Calculated properties

Crystal & Space group & Case & Method & Remark & Result \\
\hline
Al(dmap) adsorbed on Ni(111) & - & dmap: 1-dimethylamino-2-propoxide & r²SCAN+rVV10//rev-vdW-DF2 & the same calculation in rev-vdW-DF2 missed its lab check & formation energy relative to Al(s), CH4(g), H2O(g), NH3(g) and H2(g) 1.86 eV \\
gaseous Sc(NH2)2⁺ & - & singlet, cation of: diamidoscandium & ωB97X-D3(BJ) & - & zero-point energy 1.339 eV; lowest harmonic frequency 160 cm-1; ω_max (harmonic) 3608 cm-1 \\
unsupported 8-cation-layer ZrO2 (112) slab cleaved from the tetragonal P42/nmc phase & - & orientation given in the axes of a 3.6 × 3.6 × 5.2 Å cell, both faces clean & r²SCAN+rVV10 & not checked against measurements; it may have no barrier to the lower form; only metastable & layer-averaged cation Bader charge (cation layer 1 from the surface, mean of top and bottom) 2.60 e; layer-averaged cation Bader charge (cation layer 2 from the surface, mean of top and bottom) 2.68 e; layer-averaged cation Bader charge (cation layer 3 from the surface, mean of top and bottom) 2.69 e; layer-averaged cation Bader charge (cation layer 4 from the surface, mean of top and bottom) 2.69 e \\
one Xe atom on free-standing graphene with a ten-atom hole (two fused rings) whose 8 rim atoms each carry one H & - & at the transition state for permeation & r²SCAN+rVV10 & within the noise & 2nd highest harmonic normal-mode frequency of the guest with all host atoms fixed 73 cm-1; imaginary frequency along the path in the rigid-sheet approximation 28 cm-1 \\
gas-phase reaction SiCl2(CH3)2 → SiCl2(CH2)(CH3) + H & - & - & CCSD(T)//PBE0-D3(BJ) & not checked against measurements & ΔH_298K of reaction 427.1 kJ/mol \\
TiSi & Pnma & Ti-rich by 0.2 at.% & r²SCAN + transition-state theory with r²SCAN vibrations & this method missed its lab check on diffusion in compounds; leaves out a mechanism that could be faster; a lower path may exist & local Arrhenius slope at 300 °C, as an activation energy, of the net-transport (not tracer) diffusivity of Si in the b direction 1.48 eV; log₁₀ of the b-axis Si diffusivity for net mass transport (not the tracer diffusivity) in cm²/s at 100 °C -23.3; log₁₀ of the b-axis Si diffusivity for net mass transport (not the tracer diffusivity) in cm²/s at 300 °C -16.3; log₁₀ of the b-axis Si diffusivity for net mass transport (not the tracer diffusivity) in cm²/s at 400 °C -14.3; D0 of Si for net transport (not tracer), ∥ b 0.0006 cm²/s; activation volume for net-transport (non-tracer) diffusion of Si along the b axis 0.46 atomic volumes \\
low-density amorphous structure of InGaZnO4 at 5.53 grams per cubic centimetre & - & In atom (bonded to 5 O; 3.90 Å from the defect) at interstitial H (charge -1; as H on metal; nearest metals In at 1.9 Å, In at 2.0 Å, Zn at 2.2 Å, Ga at 3.2 Å and Zn at 3.3 Å) & LAK on r²SCAN geometries & such values missed their lab check, which had only other elements; a learned potential made the glass; usually not the lowest form at this charge & ¹¹⁵In NMR quadrupolar coupling parameter C_Q -194 MHz \\
clean Ru(0001) & - & reaction Ru(EtCp)(NC4H4) → C11H12NRu* + H* (by C-H scission; Ru(EtCp)(NC4H4) = (ethylcyclopentadienyl)(pyrrolyl)ruthenium) at a full inhibitor layer of acetic acid (bound by AcOH → C2H3O2* + ½ H2; 7.6 per nm²), cell footprint 1.57 nm², gas pressure set to 10 Pa & transition-state theory on r²SCAN+rVV10 & not checked against measurements; an inhibitor lifts off the surface, over an unknown barrier; from a constrained structure, not a true saddle; includes a rearrangement of the surface; the final products' energy is unknown; the inhibitors move aside, over an unknown barrier; with estimated vibrations & log10 of the net turnover frequency in s⁻¹ at 150 °C, neglecting competing reactions -69.6; log10 of the net turnover frequency in s⁻¹ at 250 °C, neglecting competing reactions -56.6; log10 of the net turnover frequency in s⁻¹ at 350 °C, neglecting competing reactions -47.7 \\
gas-phase reaction Bi(OMe)3 + H2O → Bi(OH)(OMe)2 + MeOH & - & - & CCSD(T)//PBE0-D3(BJ) & not checked against measurements; the barrier from the reactants' complex may be much higher & ΔH‡ (298 K), one step, relative to separated reactants 20.9 kJ/mol \\
polar orthorhombic ZrO2 (space group Pca2_1) with 12.5% of the cations replaced by Al and 12.5% by Nb & - & fully relaxed, one Zr24Al4Nb4O64 special quasirandom structure (SQS), single-domain, x_1 along the long axis and x_3 along P, with P referenced to fluorite & r²SCAN+rVV10 & not checked against measurements; uncertain, as one strain is very soft & piezoelectric coefficient d33 -2.9 pm/V; piezoelectric coefficient d31 -11.6 pm/V; piezoelectric coefficient d32 -2.4 pm/V; piezoelectric coefficient d15 -11.5 pm/V; piezoelectric coefficient d24 9.6 pm/V \\
the transition state of the gas-phase silylation Rh(EtCp)(CO)2 + SiH4 → Rh(SiH3)(CO)2 + EtCpH & - & singlet path; EtCpH: 1-ethylcyclopentadiene & ωB97X-D3(BJ) & - & forming H–C bond length 1.61 Å; H–C Mayer bond order (forming bond) 0.35 \\
MeCpH adsorbed on Rh(211) & - & MeCpH: 1-methylcyclopentadiene & detailed balance with unit sticking on optB88-vdW//rev-vdW-DF2 & the same calculation in rev-vdW-DF2 missed its lab check on binding energies & log10 of the rate constant for desorption in s⁻¹ at 200 °C -11.2; log10 of the rate constant for desorption in s⁻¹ at 300 °C -6.1; log10 of the rate constant for desorption in s⁻¹ at 400 °C -2.5 \\